Task: estimate the DFT (PBEsol) result for an O(i) center in wurtzite InN (charge state +1, 1 unpaired electron) (remark: from a small supercell, whose images affect the defect strongly; the host's gap nearly or wholly closes in this functional; rough, as an atom is too loosely held to be harmonic).
Answer: stretching force constant between O and N (the nearest N) 31.3 eV/Å² and stretching force constant between O and In (the 2 nearest In) 4.7 eV/Å²